{"compound": "zinc-blende GaAs", "space_group": "F-43m", "system": "As on Ga's site next to O on As's site, charge 0, spin 1/2, about C3v symmetry, nucleus: As with 3 As at 2.49 Å, part of the defect and with the most spin", "method": "HSE", "remark": "this charge is never the stable one; the cell is far too small for this state", "quadrupole coupling eQVzz/h of ⁷⁵As [MHz]": -138, "field-gradient asymmetry η": 0.00, "net spin on the atom (in its Voronoi cell) [electrons]": 0.072, "net s spin on the atom (in its PAW sphere) [electrons]": 0.028, "net p spin on the atom (in its PAW sphere) [electrons]": 0.018, "net d spin on the atom (in its PAW sphere) [electrons]": 0.001}